According to r2SCAN+rVV10, Bi2Se3 (P-3m1) (at 300 K) has a frequency below which heat is carried in 100 nm grains (50%) of 33 cm-1 and a frequency below which heat is carried in 100 nm grains (90%) of 111 cm-1. At the r2SCAN meta-GGA level, gamma-triphosphorus pentanitride (No. 44) (at a temperature of 300 K) shows a frequency below which heat is carried in 100 nm grains (50%) of 259 cm-1 and a frequency below which heat is carried in 100 nm grains (90%) of 477 cm-1.